Task: estimate the r2SCAN+rVV10 result for bis(ethylcyclopentadienyl)ruthenium adsorbed on a full inhibitor layer of benzaldehyde (bound by benzaldehyde → benzaldehyde*; 2.2 per nm²), less one molecule per cell, on clean (100) surface of TiN (1.78 nm² cell).
Answer: shortest distance from the molecule's C to the surface's Ti 2.74 Å, height of the precursor's Ru above the undisturbed layer's top heavy atom 0.9 Å and net Bader charge of the adsorbed molecule 0.00 e

Task: estimate the r2SCAN+rVV10 result for the reaction Al(iBu)3 → Al(iBu)2* + iBu* (Al(iBu)3 = triisobutylaluminium) at a full inhibitor layer of (dimethylamino)trimethylsilane (bound by SiMe3(NMe2) → SiC5H14N* + ½ H2; 2.0 per nm²), less one molecule per cell, on pristine W(110) (1.48 nm² cell) (remark: not checked against measurements).
Answer: reaction energy (from the separated reactants to the adsorbed products) -2.11 eV

Task: estimate the rev-vdW-DF2//r2SCAN+rVV10 result for MoO2Cl2 adsorbed on a full inhibitor layer of (dimethylamino)trimethylsilane (bound by SiMe3(NMe2) + H* → SiC3H9* + C2H7N; 3.1 per nm²) on hydroxylated monoclinic HfO2(-111) slab with a terminal OH density of 2.3 nm⁻² and a bridging OH density of 2.3 nm⁻² (1.31 nm² cell) (remark: not checked against measurements).
Answer: molecular adsorption energy (negative if bound) -0.28 eV

Task: estimate the transition-state theory on optB88-vdW//r2SCAN+rVV10 result for the reaction [C5H14NSi]* + RuCpEt(CO)2 → Et* + [C5H14NSi]Ru(C5H5)(CO)2* (RuCpEt(CO)2 = dicarbonyl(cyclopentadienyl)(ethyl)ruthenium) at a full inhibitor layer of (dimethylamino)trimethylsilane (bound by SiMe3(NMe2) → SiC5H14N* + ½ H2; 1.9 per nm²) on pristine Ru(0001) (1.57 nm² cell, gas at 10 Pa) (remark: not checked against measurements; from a constrained structure, not a true saddle; with estimated vibrations).
Answer: log10 of the rate constant of the reaction from the adsorbed state in s⁻¹ (250 °C) -18.5

Task: estimate the transition-state theory on r2SCAN+rVV10 result for the reaction HfCp(OMe)3 → Hf(C5H5)(OMe)2* + OMe* (HfCp(OMe)3 = (cyclopentadienyl)trimethoxohafnium) at a full inhibitor layer of acetylacetone (enol) (bound by Hacac → C5H7O2* + ½ H2; 2.7 per nm²) on bare Cu(111) (1.48 nm² cell, gas at 10 Pa) (remark: not checked against measurements; an unconfirmed saddle; the inhibitors move aside, over an unknown barrier; with estimated vibrations).
Answer: Arrhenius activation energy of the reaction from the adsorbed state (250 °C) 0.40 eV, log10 of the prefactor of the reaction from the adsorbed state in s⁻¹ (250 °C) 10.5, log10 of the rate constant of the reaction from the adsorbed state in s⁻¹ (250 °C) 6.7 and log10 of the forward rate per site in s⁻¹, ignoring the reverse reaction (250 °C) -2.5

Task: estimate the optB88-vdW//r2SCAN+rVV10 result for the reaction O-H* + TiBr4 → O-TiBr3* + HBr at a full inhibitor layer of (dimethylamino)trimethylsilane (bound by SiMe3(NMe2) + H* → SiC3H9* + C2H7N; 2.8 per nm²), less one molecule per cell, on amorphous SiO2 with 4.1 OH per nm² (1.45 nm² cell) (remark: not checked against measurements; one patch of a glass that a learned potential made; the slab has a lower form).
Answer: transition-state energy (relative to the separated reactants) 0.13 eV, activation barrier (from the adsorbed state) 0.83 eV, shift of the transition-state energy by the inhibitor (inhibited less uninhibited surface, each at its best site) 0.37 eV, reaction energy (from the separated reactants to the adsorbed products) -0.30 eV and reaction energy (from the separated reactants to the separated products) 0.08 eV